Simulation summary

formula & space group & system & method & remark & result & observed \\
\hline
Yb2Eu2Bi2O & I4/mmm, #139 & - & GGA-PBEsol & 4f moments left out & near-E_F spin polarization 98.30 %; max. atomic spin moment m_s 6.615 μ_B & - \\
W3S2Se4 & P3m1 & - & r²SCAN+D3(BJ) & - & E_f -0.71 eV per atom & - \\
B20 MnSi & - & uniaxially strained by +1.5% along [001], zero transverse strain & r²SCAN & - & average DOS within approximately ±0.2 eV of the Fermi level 0.268 states/eV per atom; near-E_F spin polarization -42.27 %; max. atomic spin moment m_s 2.297 μ_B & unstrained MnSi (B20, P213): ordered moment 0.4 μB (for Mn, approximate, helical ordered state) \\
MgHg2ZnTe4 & P-4m2 & -1% uniaxial strain along [001] & DD-RSH-CAM & - & computed E_g^dir 1.333 eV & - \\
SrNi2GaAl & I-4m2 & - & r²SCAN+rVV10 & doubtful: it includes the strain energy of another functional's geometry & E_f -0.32 eV per atom & - \\
Hf2Nb7C6 & P1, #1 & - & OFR2 & doubtful: it includes the strain energy of another functional's geometry & E_f -0.76 eV per atom & - \\
MgScPt4Ga2 & Amm2, #38 & - & MGGAC & - & average DOS within approximately ±0.2 eV of the Fermi level 0.323 states/eV per atom & - \\
BaSi7P10 & P1, #1 & +1.6% (001) biaxial strain & SCAN & doubtful & harmonic average of the effective mass of holes over crystal directions 1.398 m₀ & - \\
CdAg3 & Pnma, #62 & - & PET-OMAD-S (machine-learned potential) & - & V/N 17.4 Å³ per atom & - \\
Ti4CoHg & P4/mmm & - & mBEEF & - & E_f -0.27 eV per atom & - \\
Li2SiSeO6 & R3 & on the lattice of Li2SiTeO6 & HSE & - & elastic stiffness coefficient c13 -8.61 GPa; elastic stiffness coefficient c33 66.41 GPa; elastic stiffness coefficient c44 13.62 GPa; isotropic Poisson ratio (VRH) 0.216 & - \\
V9Nb2 & C2/m, #12 & - & BEEF-vdW & - & computed bandgap energy 0.00 eV & - \\
Fe14CoCd & Cmmm & +1.2% biaxial strain in the (001) plane & PET-OMat-S (machine-learned potential) & - & energy relative to the unstrained structure 2.954 meV atom⁻¹; average in-plane normal stress (+ tensile, − compressive) 3.193 GPa & - \\
YSc2Pd3 & P4/mmm & +1.6% biaxial strain in the (001) plane, other dimensions held & GGA-PBEsol & - & average DOS within approximately ±0.2 eV of the Fermi level 0.680 states/eV per atom; average in-plane normal stress (+ tensile, − compressive) 3.828 GPa & - \\
BaSrNb4O12 & P2/m, #10 & - & r²SCAN & - & V/N 13.6 Å³ per atom & - \\
RuGa2 & Fddd, #70 & - & r²SCAN & - & computed bandgap energy 0.27 eV & band gap 0.42 eV (thermal gap) \\
InAl4P4Sb & Imm2, #44 & at the lattice parameters of InAl4P4As & r²SCAN & - & mean nearest-neighbor separation 2.391 angstrom; average distance from the Sb site to its 4 nearest neighbors 2.627 angstrom & - \\
HfTi4W5 & P4/mmm & - & r²SCAN+D3(BJ)+SOC & - & V/N 16.1 Å³ per atom & - \\
Sn4Ge2S3Te3 & P2/m & - & r²SCAN & - & E_f -0.15 eV per atom & - \\
WVSTe3 & P3m1 & - & DFT-LDA & doubtful: the smearing may have much effect on the result & net spin moment 0.07 μ_B/atom & - \\
Cu4ZrSnTe6 & Cm & - & MACE-MPA-0 (machine-learned potential) & without LO-TO splitting & highest Γ-point phonon frequency 202 cm-1 & - \\
In2GaAlSb2As2 & Cm, #8 & uniaxially strained by +1.6% along [001], zero transverse strain & GGA-PBEsol & - & computed bandgap energy 0.00 eV & - \\
CrNi2Al3 & P4/mmm, #123 & - & r²SCAN & not the ground state & V/N 12.5 Å³ per atom & - \\
FeIr4Si2 & R-3m, #166 & - & PET-OMat-S (machine-learned potential) & - & elastic stiffness coefficient c44 110.9 GPa; isotropic Poisson ratio (VRH) 0.327; v_L (polycrystal) 4.907 km s⁻¹; transverse acoustic velocity v_T in polycrystalline form 2.490 km s⁻¹; Debye temperature Θ_D from the average sound velocity 343.9 K & - \\